| Compound | Case | Functional | Remark | Common logarithm of the reaction probability per surface collision from the gas phase at 300 °C, layer blocking not included |
|---|---|---|---|---|
| CH3OH* → CH2OH* + H*, Ru(10-15), 2.4 Me-amd nm⁻² precoverage | 1.69 nm² cell, Me-amd: N,N'-dimethylacetamidinate | harmonic transition-state theory on r²SCAN+rVV10//rev-vdW-DF2 | the same calculation in rev-vdW-DF2 missed its lab check on clean surfaces' barriers; any barrier to entering the layer is left out | -1.2 |